First-principles data

| Formula | Case | Theory | Remark | Result |
|---|---|---|---|---|
| an isolated pair of neutral Pd and Pb atoms | lowest electronic state found, relative to the separate atoms | scalar-relativistic LDA | not checked against measurements | interaction energy at a separation of 0.4 Å 8340.9 eV; interaction energy at a separation of 0.45 Å 5825.9 eV; interaction energy at a separation of 0.5 Å 4203.6 eV; interaction energy at a separation of 0.6 Å 2346.3 eV; interaction energy at a separation of 0.7 Å 1356.0 eV; interaction energy at a separation of 0.8 Å 802.5 eV |
| dissociation of adsorbed HCO into adsorbed CH and O on CHC-precovered Rh(111) (4.0 CHC per nm²) | A = 1.01 nm² | RPBE//rev-vdW-DF2 | not checked against measurements; the surface itself rearranges; the layer rearranges into a lower form than its reference | energy change of the surface reaction, each species adsorbed on its own -0.16 eV |
| wurtzite CdSe | point defect Fe_Cd | DD-RSH-CAM | - | distance between Fe and its nearest neighbor Se in the +1 charge state 2.46 Å; Δr(Fe) from the lattice site, q = +1 0.01 Å; distance between Fe and its nearest neighbor Se in the 0 charge state 2.54 Å; Δr(Fe) from the lattice site, q = 0 0.02 Å |
| wurtzite AlN alloyed with Lu at 8.33% of the cation sites | film orientation (0001), 0% biaxial strain, Al44Lu4N48 simulation cell, one quasi-random structure | r2SCAN+rVV10 | this method missed its lab check | piezoelectric coupling coefficient kt^2 9.1 % |